Simulation summary

* Pr2(CN2)NBr (No. 65): r2SCAN shifted to the HSE06 gap refractive index for 589 nm light polarised parallel to the a-axis 2.29, nb(589 nm) 2.38, real part of the refractive index for E ∥ c at 589 nm 2.27
* LaCoGaN (No. 129): r2SCAN real permittivity ε′ at 633 nm -0.50, imaginary dielectric function ε2(633 nm) 14
* Cu2Zn(SO3)2·2H2O (No. 14): r2SCAN + spin-orbit coupling magnitude of the valence-band spin splitting 0.00 meV, linear-in-k valence-band spin-splitting parameter 0.00 eV Å, spin splitting ΔCB 0.00 meV, CB spin-splitting coefficient α 0.00 eV Å
* AgGeO3 (No. 51): r2SCAN+rVV10 elastic constant C11 93.9 GPa, elastic constant C12 47.1 GPa, elastic constant C13 39.9 GPa, elastic constant C22 236 GPa, elastic constant C23 51.4 GPa, elastic constant C33 33.1 GPa
* CuZnPu2O8 (No. 65): r2SCAN conduction-band effective mass 2.00 m_e
* Sr2H3B5O11 (No. 5): r2SCAN E_above_hull 0.0 meV atom⁻¹, cohesive energy Ec 5.98 eV atom⁻¹, mass density 3.27 g/cc
* InICl2 (P-1): r2SCAN+rVV10 nearest-neighbour In–Cl distance 2.55 Å, nearest-neighbour In–I distance 2.87 Å
* Ta2Tc (I4/mmm): r2SCAN Ta 5d PDOS per atom integrated over occupied states 3.9, band center ε_5d − EF of occupied Ta states -2.49 eV, Tc 4d PDOS per atom integrated over occupied states 6.2, band center ε_4d − EF of occupied Tc states -2.67 eV
* Li2VF4 (No. 74): r2SCAN+U net magnetic moment μ 0.00 μ_B/atom
* BaC2O2N2 (No. 167): r2SCAN bulk modulus K 50 GPa
* Sc2RuRh (No. 123): r2SCAN real permittivity ε′ at 633 nm -0.54, imaginary dielectric function ε2(633 nm) 10
* Ru (No. 166): r2SCAN shortest Ru–Ru bond length 2.60 Å
* LiTa3O8 (C2/c): r2SCAN bulk modulus K 120 GPa
* TaNi15Cu4 (P4/mmm): r2SCAN theoretical band gap with SOC 0.00 eV
* Ta3Nb2W (No. 74): r2SCAN avg. Bader charge (Ta) 0.20 e, avg. Bader charge (Nb) 0.16 e, avg. Bader charge (W) -0.91 e
* VMnFeRu (No. 216): r2SCAN unscreened free-carrier plasma energy ħω_p 2.56 eV, lowest volume plasmon energy Ep 10.90 eV, fraction of incident sunlight absorbed by an opaque specimen 35 %, luminous transmittance T_lum for a 10 nm thin film 11 %, avg. Im ε_inter for λ from 800 to 2500 nm 59
* MgZrPt (No. 62): r2SCAN average volume per atom 19.2 Å^3/atom
* Li5Fe5Ti2O12 (No. 5): r2SCAN+U enthalpy of formation -2.22 eV atom⁻¹
* NaPd2S3 (No. 164): r2SCAN shifted to the HSE06 gap no(589 nm) 3.22, real part of the refractive index for E ∥ c at 589 nm 3.00
* Ba2Pt4Ga3Sb (P-4m2): r2SCAN average volume per atom 21.8 Å^3/atom
* CaPd2Ag (P4/mmm): r2SCAN Ca-3d N(EF) per eV per Ca atom 0.25, Pd-4d N(EF) per eV per Pd atom 0.10, Ag-4d N(EF) per eV per Ag atom 0.023
* Hf4FeGa3 (Pmm2): r2SCAN Fermi-level DOS including spin-orbit effects 0.61 per eV per atom
* Be3Al2Si6O18 beryl: r2SCAN shear modulus 79.0 GPa, modulus of elasticity in tension 208 GPa, Poisson ratio 0.31, mass density 2.63 g/cc, bulk modulus under hydrostatic loading 186 GPa, Ranganathan–Ostoja-Starzewski anisotropy index 0.12; vs observed: shear modulus 78.8 GPa (beryl, single crystal, 298 K), Poisson's ratio 0.306 (beryl, single crystal, 298 K, sample of density 2.724 g/cm3, Hill average from single-crystal elastic constants, ultrasonic pulse), density 2.7 g/cm³ (beryl, 298 K), bulk modulus 176 GPa (beryl, single crystal, 298 K, adiabatic)
* Ba2PtRhO6 (C2/m): r2SCAN enthalpy of formation -1.75 eV atom⁻¹